Simulation summary

We ran PBEsol on ordered Hf₀.₅Zr₀.₅O₂ (P2₁) (+1.2% equibiaxial strain in (010)) and found that its strain-induced change in total energy is 2.448 meV atom⁻¹ and its average in-plane stress (tensile positive) is 3.151 GPa.

When CeNO₄ (Cmcm) (+3% strain applied along the [100] axis) is calculated with PBE, the longest N bond length in the first coordination shell is 1.297 Å and the avg. transverse strain εT is -0.675 %.

We ran rVV10 on C₃MoSi₂ (P3m1) and found that its enthalpy of formation is 0.11 eV/atom.

We ran PBE on ErLiSe₂ (R3̄m) and found that its average band velocity magnitude at EF is 0.901 10⁵ m/s and its maximum local spin moment is 2.716 μ_B.